Within transition-state theory on rev-vdW-DF2//r²SCAN+rVV10, the reaction Ru(PhEt)(Et-chd) → Ru(PhEt)* + Et-chd (Ru(PhEt)(Et-chd) = (1-ethyl-1,4-cyclohexadiene)(ethylbenzene)ruthenium) at a full inhibitor layer of (dimethylamino)trimethylsilane (bound by SiMe3(NMe2) + H* → SiC3H9* + C2H7N; 0.7 per nm²) on SiOCH, modeled as methylated amorphous SiO2 with 2.8 Si-CH3 and 1.4 OH per nm² (1.45 nm² slab cell, gas phase at 10 Pa) (remark: not checked against measurements; crowded by its periodic images; no saddle was found; one patch of a glass that a learned potential made; the products lie above the transition state; the slab may have a lower form; with estimated vibrations) is found to have a log10 of the net rate per site in s⁻¹, ignoring competing reactions (150 °C) of -35.4, a log10 of the net rate per site in s⁻¹, ignoring competing reactions (250 °C) of -27.8 and a log10 of the net rate per site in s⁻¹, ignoring competing reactions (350 °C) of -22.7. TiI4 adsorbed on a full inhibitor layer of aniline (bound by aniline → C6H6N* + ½ H2; 1.9 per nm²) on bare Ru(0001) (1.57 nm² cell) was studied in transition-state theory on optB88-vdW//r²SCAN+rVV10 (remark: not checked against measurements; with estimated vibrations), where its Arrhenius activation energy of molecular desorption (400 °C) equals 2.82 eV, its log10 of the rate constant of molecular desorption in s⁻¹ (250 °C) equals -9.0, its log10 of the rate constant of molecular desorption in s⁻¹ (400 °C) equals -2.9 and its log10 of the rate constant of molecular desorption in s⁻¹ (550 °C) equals 0.9.